DFT results

| Formula | Case | Theory | Remark | out-of-plane IR intensity per cell [km/mol] |
|---|---|---|---|---|
| OH-terminated amorphous SiO2 (4.1 OH nm⁻²) | band of the antisymmetric Si-O stretch of O bonded to two Si (one mode per cell) at the reacting site after the step O-H* + SiMe3Cl → O-SiMe2Cl* + CH4, cell area 1.5 nm² | DFT (PBEsol) | not checked against measurements; one small patch, and a learned potential made the glass; the product may have lower forms | 280 |
| hydroxyl-covered (0001) face of alpha-Al2O3 with 15.3 bridged OH groups/nm² | band of the antisymmetric deformation of CH3 bonded to O (6 modes per cell) at the reacting site after the step O-H* + Hf(OMe)4 → O-Hf(OMe)3* + MeOH, cell area 1.4 nm² | rev-vdW-DF2 | not checked against measurements; the product may have lower forms | 5.2 |
| (110) surface of silicon covered by hydrogen atoms | band of the Si-H stretch of SiH bonded to Ge and two Si (one mode per cell) at the reacting site after the step H* + H* → H2(g) (at two bonded surface atoms (Si-H and Ge-H)), cell area 1.3 nm² | rev-vdW-DF2 | not checked against measurements; the product may have lower forms | 10 |
| Ge(110) slab with H atoms on the remaining surface sites | band of the Ge-H stretch of GeH bonded to three Ge (one mode per cell) at the reacting site before the step GeH4(g) → GeH3* + H* (at two bonded surface atoms (bare Ge and bare Ge)), cell area 1.4 nm² | rev-vdW-DF2 | not checked against measurements | 14 |